K$_{4}$U$_{3}$O$_{10}$ (I4/mmm) / r2SCAN meta-GGA / relative volume change on filling with lithium 8.0 % / average Li intercalation voltage 1.15 V / average binding energy E$_{b}$ of Li inserted into the lattice voids 1.15 eV / number of Li atoms inserted per formula unit 1 / energy of the Li-filled structure relative to competing phases 33 meV/atom
orthorhombic perovskite ScVO$_{3}$ / r2SCAN+U / relative volume change on filling with lithium 9.6 % / average Li intercalation voltage 0.55 V / energy of the Li-filled structure relative to competing phases 137 meV/atom / average binding energy E$_{b}$ of Li inserted into the lattice voids 0.55 eV